When the etch step (*Ge)(*GeH)2GeH + H2(g) → (*Ge)(*GeH)GeH2 + *GeH2 (H2 breaking the Ge-Ge chain bond) on Ge(110), with one H on each top Ge atom (1.36 nm² cell) is calculated with transition-state theory on RPBE//r2SCAN+rVV10 (remark: r2SCAN+rVV10 missed its lab check on barriers), the common logarithm of the rate in s⁻¹ per empty site for crossing the barrier from the gas at 1 Torr and 25 °C is -44.9, the common logarithm of the rate in s⁻¹ per empty site for crossing the barrier from the gas at 1 Torr and 250 °C is -23.5 and the common logarithm of the rate in s⁻¹ per empty site for crossing the barrier from the gas at 1 Torr and 600 °C is -12.0.
We ran transition-state theory on r2SCAN+rVV10 on the reaction SiH4(g) + H* → SiH3* + H2(g) (exchange with a surface group; the molecule's H atom bonds to the surface group's H atom, and the rest of the molecule stays on the surface) at a surface P atom on H-capped In0.5Ga0.5P(001)-2×2 (1 H/dimer, cell area 1.28 nm²) (remark: not checked against measurements; one random arrangement of the alloy) and found that its lg(r/s⁻¹) per free surface site, gas → TS, 1 Torr, 400 °C is -7.9, its lg(r/s⁻¹) per free surface site, gas → TS, 1 Torr, 550 °C is -6.0, its lg(r/s⁻¹) per free surface site, gas → TS, 1 Torr, 700 °C is -4.6, its log10(k/s⁻¹) from the adsorbed state at 400 °C is -0.9 and its log10(k/s⁻¹) from the adsorbed state at 550 °C is 1.2.
We ran transition-state theory on RPBE//r2SCAN+rVV10 on the reaction GeH4(g) + Cl* → H* + GeH3Cl(g) (exchange with a surface group; the two bonds swap partners) at a surface Ge atom next to Si on Cl-terminated Si(001)-(2×1) (2.36 nm² slab cell) (remark: not checked against measurements) and found that its lg(r/s⁻¹) per free surface site, gas → TS, 1 Torr, 400 °C is -13.1, its lg(r/s⁻¹) per free surface site, gas → TS, 1 Torr, 600 °C is -9.4, its lg(r/s⁻¹) per free surface site, gas → TS, 1 Torr, 800 °C is -7.1 and its lg(r/s⁻¹) per free surface site, gas → TS, 1 Torr, 1000 °C is -5.4.
We ran transition-state theory on RPBE//r2SCAN+rVV10 on the etch step (*Si)(*SiH)2SiH + H2O(g) → (*SiH)2SiH(OH) + *SiH (H2O breaking the Si-Si back bond) on Si(110), with one H on each top Si atom (1.25 nm² cell) (remark: r2SCAN+rVV10 missed its lab check on barriers) and found that its common logarithm of the rate in s⁻¹ per empty site for crossing the barrier from the gas at 1 Torr and 25 °C is -27.4, its common logarithm of the rate in s⁻¹ per empty site for crossing the barrier from the gas at 1 Torr and 250 °C is -14.6 and its common logarithm of the rate in s⁻¹ per empty site for crossing the barrier from the gas at 1 Torr and 600 °C is -7.6.
When the reaction NH3(g) + H* → NH2* + H2(g) (exchange with a surface group; the two bonds swap partners) at a surface Si atom on H-covered 4H-SiC(0001) (0.98 nm² slab cell) is calculated with transition-state theory on ωB97M-V//r2SCAN+rVV10 with a CCSD(T) cluster correction (remark: not checked against measurements), the lg(r/s⁻¹) per free surface site, gas → TS, 1 Torr, 1100 °C is -3.7, the lg(r/s⁻¹) per free surface site, gas → TS, 1 Torr, 1350 °C is -2.7 and the lg(r/s⁻¹) per free surface site, gas → TS, 1 Torr, 1600 °C is -1.9.
When the etch step (*O)3Si(OH) + HF(g) → (*O)3SiF + H2O(g) (HF replacing OH, with a neighbouring group of the surface as the proton's relay) on α-quartz SiO2(10-10) with 7.6 vicinal silanols per nm² (periodic slab with a lateral area of 1.31 nm²) is calculated with transition-state theory on RPBE//r2SCAN+rVV10 (remark: r2SCAN+rVV10 missed its lab check on barriers; a higher saddle may lie on the way), the common logarithm of the rate in s⁻¹ per empty site for crossing the barrier from the gas at 1 Torr and 25 °C is -30.5, the common logarithm of the rate in s⁻¹ per empty site for crossing the barrier from the gas at 1 Torr and 250 °C is -16.5, the common logarithm of the rate in s⁻¹ per empty site for crossing the barrier from the gas at 1 Torr and 600 °C is -9.0, the log10(k/s⁻¹) for barrier crossing from the adsorbed state at 25 °C is -25.1, the log10(k/s⁻¹) for barrier crossing from the adsorbed state at 250 °C is -9.0 and the log10(k/s⁻¹) for barrier crossing from the adsorbed state at 600 °C is -0.5.
When the ligand transfer F* + SiCl4 → Cl* + SiFCl3, which hands Cl to a top In atom (originally bonded to 3 O and 3 F) on surface-fluorinated bixbyite In2O3(111) (F coverage: 3.4 atoms/nm²) (lateral cell area of 1.78 nm²) is calculated with transition-state theory on HSE06-D3(BJ)//r2SCAN+rVV10 (remark: r2SCAN+rVV10 missed its lab check on barriers), the log10 of the pseudo-first-order rate constant in s⁻¹ per free site, from the gas at 1 Torr and 150 °C is -1.7, the log10 of the pseudo-first-order rate constant in s⁻¹ per free site, from the gas at 1 Torr and 250 °C is -1.2, the log10 of the pseudo-first-order rate constant in s⁻¹ per free site, from the gas at 1 Torr and 350 °C is -0.9, the log10(k/s⁻¹) from the adsorbed state at 150 °C is 2.9, the log10(k/s⁻¹) from the adsorbed state at 250 °C is 4.5 and the log10(k/s⁻¹) from the adsorbed state at 350 °C is 5.7.
We ran transition-state theory on HSE06-D3(BJ)//r2SCAN+rVV10 with a ωB97M-V cluster correction on the etch step (*N)2(*NH)SiF + HF(g) → (*N)(*NH)SiF2 + *NH (HF breaking the Si-N back bond (to *N)) on β-Si3N4(0001) with a mixed termination of 6.0 OH nm⁻² and 6.0 NH nm⁻² (periodic slab with a lateral area of 1.50 nm²) (remark: r2SCAN+rVV10 missed its lab check on barriers; the saddle may be that of another motion; the surface is metastable, as it has a lower form) and found that its common logarithm of the rate in s⁻¹ per empty site for crossing the barrier from the gas at 1 Torr and 25 °C is -12.8, its common logarithm of the rate in s⁻¹ per empty site for crossing the barrier from the gas at 1 Torr and 250 °C is -6.6, its common logarithm of the rate in s⁻¹ per empty site for crossing the barrier from the gas at 1 Torr and 600 °C is -3.2, its log10(k/s⁻¹) for barrier crossing from the adsorbed state at 25 °C is -10.2, its log10(k/s⁻¹) for barrier crossing from the adsorbed state at 250 °C is -0.9 and its log10(k/s⁻¹) for barrier crossing from the adsorbed state at 600 °C is 4.1.
We ran transition-state theory on rev-vdW-DF2//r2SCAN+rVV10 on the ligand transfer O* + SO2Cl2 → O-SO2Cl* + Cl*, which hands Cl to a top Sn atom (originally bonded to 5 O) on bare r-SnO2(110) (r = rutile) (lateral cell area of 1.29 nm²) (remark: not checked against measurements; a higher saddle may lie on the way; sensitive to the slab's thickness; the barrier may be largely the molecule's release from another site) and found that its log10 of the pseudo-first-order rate constant in s⁻¹ per free site, from the gas at 1 Torr and 150 °C is -1.2, its log10 of the pseudo-first-order rate constant in s⁻¹ per free site, from the gas at 1 Torr and 250 °C is -0.8, its log10 of the pseudo-first-order rate constant in s⁻¹ per free site, from the gas at 1 Torr and 350 °C is -0.5, its log10(k/s⁻¹) from the adsorbed state at 150 °C is 1.2, its log10(k/s⁻¹) from the adsorbed state at 250 °C is 3.4 and its log10(k/s⁻¹) from the adsorbed state at 350 °C is 4.9.
When the reaction AsH3(g) → AsH2* + H* (dissociative adsorption) at the two atoms of one dimer (bare Si and bare Si) on clean Si0.25Ge0.75(001)-(2×1), coherently strained to the Si lattice constant (−3.0%) (2.36 nm² slab cell) is calculated with transition-state theory on RPBE//r2SCAN+rVV10 (remark: r2SCAN+rVV10 missed its lab check on barriers; one random arrangement of the alloy), the lg(r/s⁻¹) per free surface site, gas → TS, 1 Torr, 300 °C is -0.2, the lg(r/s⁻¹) per free surface site, gas → TS, 1 Torr, 400 °C is 0.2, the lg(r/s⁻¹) per free surface site, gas → TS, 1 Torr, 500 °C is 0.5, the log10(k/s⁻¹) from the adsorbed state at 300 °C is 8.4, the log10(k/s⁻¹) from the adsorbed state at 400 °C is 9.0 and the log10(k/s⁻¹) from the adsorbed state at 500 °C is 9.5.
We ran transition-state theory on r2SCAN+rVV10 on the etch step NF3(g) → F (on 1 Pt) + NF2 (on 1 Pt) (NF3 breaking its N-F bond) on Pt(111) at zero adsorbate coverage (lateral cell area of 1.07 nm²) (remark: not checked against measurements; its electronic state is in doubt) and found that its log10 of the pseudo-first-order rate constant in s⁻¹ per free site, from the gas at 1 Torr and 25 °C is 2.5, its log10 of the pseudo-first-order rate constant in s⁻¹ per free site, from the gas at 1 Torr and 250 °C is 2.2, its log10 of the pseudo-first-order rate constant in s⁻¹ per free site, from the gas at 1 Torr and 600 °C is 2.3, its log10(k/s⁻¹) from the adsorbed state at 25 °C is 8.3, its log10(k/s⁻¹) from the adsorbed state at 250 °C is 10.0 and its log10(k/s⁻¹) from the adsorbed state at 600 °C is 11.0.
When the reaction PH3(g) → PH2* + H* (dissociative adsorption) at two atoms of one trimer (bare As and bare As) on GaAs(111)B-2×2 free of foreign adsorbates (1.66 nm² slab cell) is calculated with transition-state theory on RPBE//r2SCAN+rVV10 (remark: r2SCAN+rVV10 missed its lab check on barriers), the lg(r/s⁻¹) per free surface site, gas → TS, 1 Torr, 400 °C is -10.7, the lg(r/s⁻¹) per free surface site, gas → TS, 1 Torr, 550 °C is -8.1 and the lg(r/s⁻¹) per free surface site, gas → TS, 1 Torr, 700 °C is -6.3.
We ran transition-state theory on RPBE//r2SCAN+rVV10 on the reaction O-H* + GaMe3 → O-GaMe2* + CH4 (first ligand exchange) on hydroxylated (-111) surface of monoclinic ZrO2, bearing 4.5 bridging OH groups per square nanometre (1.33 nm² slab cell) (remark: r2SCAN+rVV10 missed its lab check on barriers) and found that its lg(r/s⁻¹) per free surface site, gas → TS, 1 Torr, 100 °C is -17.3, its lg(r/s⁻¹) per free surface site, gas → TS, 1 Torr, 200 °C is -13.9, its lg(r/s⁻¹) per free surface site, gas → TS, 1 Torr, 300 °C is -11.7 and its lg(r/s⁻¹) per free surface site, gas → TS, 1 Torr, 400 °C is -10.1.
When the reaction Al(CH3)3(g) + H* → Al(CH3)2* + CH4(g) (exchange with a surface group; the molecule's C atom bonds to the surface group's H atom, and the rest of the molecule stays on the surface) at a surface N atom on H-covered (000-1) surface of AlN (0.75 ML H coverage, 1.00 nm² surface cell) is calculated with transition-state theory on r2SCAN+rVV10 (remark: not checked against measurements), the lg(r/s⁻¹) per free surface site, gas → TS, 1 Torr, 1100 °C is 2.6, the lg(r/s⁻¹) per free surface site, gas → TS, 1 Torr, 1350 °C is 2.2, the lg(r/s⁻¹) per free surface site, gas → TS, 1 Torr, 1600 °C is 1.9, the log10(k/s⁻¹) from the adsorbed state at 1100 °C is 8.8, the log10(k/s⁻¹) from the adsorbed state at 1350 °C is 9.6 and the log10(k/s⁻¹) from the adsorbed state at 1600 °C is 10.1.
When the ligand transfer Cl* + HI → I* + HCl, which hands I to a top Ni atom (originally bonded to 5 Cl) on NiCl2(10-14) surface (lateral cell area of 1.44 nm²) is calculated with transition-state theory on r2SCAN+rVV10 (remark: this method missed its lab check on barriers; the saddle may be that of another motion), the log10 of the pseudo-first-order rate constant in s⁻¹ per free site, from the gas at 1 Torr and 150 °C is -5.5, the log10 of the pseudo-first-order rate constant in s⁻¹ per free site, from the gas at 1 Torr and 250 °C is -4.0, the log10 of the pseudo-first-order rate constant in s⁻¹ per free site, from the gas at 1 Torr and 350 °C is -2.9, the log10(k/s⁻¹) from the adsorbed state at 150 °C is -0.5, the log10(k/s⁻¹) from the adsorbed state at 250 °C is 1.8 and the log10(k/s⁻¹) from the adsorbed state at 350 °C is 3.4.